Simulation summary

Task: estimate the r2SCAN+rVV10 result for AlMe3 adsorbed on Ge(100)-(2×1), with one SH and one H on each dimer, and every SH on the same side of the row (coverage 0.78 per nm², intact) (remark: at best metastable, as a reacted form is lower in r2SCAN+rVV10).
Answer: shortest Al(adsorbate)-S(surface) bond length 2.53 Å and largest change in d(Al–C) from the free to the adsorbed molecule 0.032 Å

Q: What does LAK on r2SCAN geometries give for an O atom (bonded to 1 In and 3 Zn; 3.57 Å from the defect) at interstitial H (charge -1; as a hydroxyl; nearest metals Zn at 2.4 Å, Zn at 2.5 Å, Zn at 2.6 Å, In at 2.6 Å and Ga at 2.8 Å) in glassy InGaZnO<sub>4</sub> (remark: such values missed their lab check; a learned potential made the glass; it may ionize in a larger cell; metals trap two of the electrons, and in HSE06 such forms are almost never as stable as charge +1)?
A: The ¹⁷O C_Q is 2.64 MHz.

Task: estimate the r2SCAN + one-dimensional multiphonon theory with HSE06 coupling result for a tellurium substitutional on oxygen (Te<sub>O</sub>) in monoclinic HfO<sub>2</sub> (O site in a shell of 3 Hf, mean radius 2.08 Å, charge states +1 and 0 with net moments of 1 μB and 0 μB respectively) (remark: it has rearranged away from the named sites; one charge is never the lowest (negative U); the host also self-traps holes; depends on where the coupling is taken; such values missed their lab check badly, and real capture can be far faster).
Answer: σ<sub>p</sub> (direct multiphonon, 300 K, q = 0) 3.3e-19 cm²

Task: estimate the r2SCAN+rVV10 result for polar orthorhombic (Pca21) HfO2 with Sr on 3.12% of the cation sites and compensating vacancies on 1.56% of the O sites ((111) film at 0% biaxial strain, one quasi-random Hf31SrO63 cell, uniform polarization reversal with oxygen crossing the cation planes, through Pbcm) (remark: not checked against measurements).
Answer: barrier height for polarization switching 161.7 meV per formula unit, energy of the polarization-reversed state with respect to the starting state, for a fixed dopant arrangement -0.1 meV per formula unit, spontaneous polarization P<sub>s</sub> (half the switched charge along c) 65.9 μC/cm² and P<sub>s</sub> along the film normal 38.4 μC/cm²

Q: What does DFT (LDA) give for lithium- and tantalum-codoped wurtzite AlN, with 4.17% and 4.17% of cation sites occupied, respectively (unstressed single-domain crystal, disorder represented by a single Al<sub>44</sub>Li<sub>2</sub>Ta<sub>2</sub>N<sub>48</sub> quasirandom cell) (remark: not checked against measurements)?
A: The piezoelectric stress constant e33 is 1.94 C m⁻², the piezoelectric stress constant e31 is -0.69 C m⁻², the piezoelectric stress constant e15 is -0.34 C m⁻² and the e31,f is -1.40 C m⁻².

Task: estimate the a collision-limit estimate on ωB97M(2)//PBE0-D3(BJ) result for the gas-phase reaction TiHCl3 → TiHCl2 + Cl (remark: not checked against measurements).
Answer: upper bound on log10(k∞/s⁻¹) at 200 °C -27.8, upper bound on log10(k∞/s⁻¹) at 300 °C -19.9 and upper bound on log10(k∞/s⁻¹) at 400 °C -14.4

Task: estimate the RPBE//rev-vdW-DF2 result for the elementary step Si<sub>2</sub>H<sub>6</sub>* + * → SiH<sub>3</sub>SiH<sub>2</sub>* + H* on Mo(111) (remark: not checked against measurements).
Answer: energy of reaction with all species adsorbed separately -1.62 eV

Q: What does ωB97X-D3(BJ) give for gaseous Al(CH2Ph)Cl2 (name: (benzyl)dichloroaluminium)?
A: The net atomic charge of aluminum in the Hirshfeld scheme is 0.53 e, the Hirshfeld charge on the benzyl ligand is -0.11 e and the Hirshfeld charge on each Cl atom is -0.21 e.

Q: What does binary-encounter-Bethe (BEB) theory on Hartree-Fock orbitals with an ωB97M-V threshold give for gaseous SiCl(NH2)2 (name: diamidochlorosilicon) (remark: not checked against measurements)?
A: The electron-impact total ionization cross section (TICS) at 50 eV is 10.6 Å², the electron-impact total ionization cross section (TICS) at 70 eV is 11.2 Å², the electron-impact total ionization cross section (TICS) at 100 eV is 10.8 Å², the electron-impact total ionization cross section (TICS) at 200 eV is 8.47 Å², the electron-impact total ionization cross section (TICS) at 500 eV is 4.92 Å² and the electron-impact total ionization cross section (TICS) at 1000 eV is 2.97 Å².

Q: What does r2SCAN+rVV10 give for the ligand transfer F* + Hhfac → hfac* + HF, which hands hfac to a top Al atom (originally bonded to 5 F) on amorphous-state AlF<sub>3</sub> (simulation cell with a 1.39 nm² cross-section parallel to the surface) (remark: this method missed its lab check on barriers; a higher saddle may lie on the way; a lower path may exist; one site of one small amorphous model; the barrier may be largely the molecule's release from another site; the product has a lower form)?
A: The maximum energy climb along the path through desorption, from any state to a later one is 2.13 eV.

Q: What does transition-state theory on r2SCAN+rVV10 give for the reaction Hf(NMe2)4 → Hf(NMe2)3* + NMe2* (Hf(NMe2)4 = tetrakis(dimethylamido)hafnium) at a full inhibitor layer of diethyl sulfide (bound by Et2S → C2H5S* + C2H5*; 2.7 per nm²), less one molecule per cell, on clean tungsten (110) surface (1.48 nm² slab cell, gas phase at 10 Pa) (remark: not checked against measurements; from a constrained structure, not a true saddle; the inhibitors move aside, over an unknown barrier; the product can fall back, so it assumes a further step that takes 1 s; the top may be a constrained point on the way into the layer; with estimated vibrations)?
A: The log₁₀ of the net reaction rate per surface site (s⁻¹) at 150 °C, side reactions ignored is -11.4, the log₁₀ of the net reaction rate per surface site (s⁻¹) at 250 °C, side reactions ignored is -13.0 and the log₁₀ of the net reaction rate per surface site (s⁻¹) at 350 °C, side reactions ignored is -14.0.

Q: What does scalar-relativistic r2SCAN give for a two-atom system of uncharged Al and P in free space (lowest electronic state found, classical scattering, repulsive part of the potential, P projectile on a stationary Al target, lab-frame energy) (remark: not checked against measurements)?
A: The S<sub>n</sub> at 215 eV is 291 eV Å², the S<sub>n</sub> at 644 eV is 466 eV Å², the S<sub>n</sub> at 2148 eV is 720 eV Å² and the S<sub>n</sub> at 6444 eV is 855 eV Å².

Task: estimate the DFT-HSE06 result for ZrO<sub>2</sub> in the polar orthorhombic Pca2_1 structure with Y replacing 12.5% and Ce replacing 6.25% of the cations, charge-balanced by vacancies on 3.12% of the O sites (cell and ions relaxed to zero stress, single Zr<sub>26</sub>Y<sub>4</sub>Ce<sub>2</sub>O<sub>62</sub> SQS cell, single-domain state, 1 along the long axis, 3 along P measured from the fluorite phase) (remark: not checked against measurements; the polar phase is strongly distorted).
Answer: C11 317 GPa, C22 390 GPa, C33 380 GPa, C23 123 GPa, C13 90 GPa and C12 112 GPa

Task: estimate the RPBE//rev-vdW-DF2 result for Ru(0001) slab with adsorbed atomic Al (remark: the same calculation in rev-vdW-DF2 missed its lab check).
Answer: formation energy, Al(s) reference -0.51 eV

Q: What does DFT-r2SCAN give for hydrogen interstitial (H_i) in amorphous In-Zn oxide with In:Zn = 1:1 (q = -1, O–H group with O–In = 2.25, 2.31, 2.50 Å and H···O = 2.19 Å to the next O) (remark: a learned potential made the glass; this method's wavenumbers just missed their lab check)?
A: The O-H stretching mode frequency (harmonic) is 3607 cm-1, the d(O–H) is 0.973 Å and the Bader charge of H is 0.56 e.

Task: estimate the RPBE on r2SCAN geometries result for Ir at an Ni site in a-Ni<sub>50</sub>Zr<sub>50</sub> (site-averaged) (remark: not checked against measurements; a learned potential made the glass; only 2 sites gave a value; sites were chosen for an easy hop of the host's atom).
Answer: E<sub>bind</sub> to an adjacent Ni vacancy (> 0 for attraction) 0.06 eV and E<sub>m</sub> into a neighbouring V_Ni 0.38 eV